First-principles data

Formula; System; Method; Density ρ [g/cc]; Average nearest-neighbour interatomic distance [Å]; Minimum distance from Te to its nearest neighbors [Å]; d_max from Te to its first coordination shell [Å]; Strain perpendicular to the (001) plane [%]; experiment
ZnTe; (001)-plane biaxial strain: +2.4%; PBEsol; 5.624; 2.647; 2.647; 2.647; -2.748; unstrained ZnTe (cubic, F-43m): density 5.51 g/cm³ (298 K)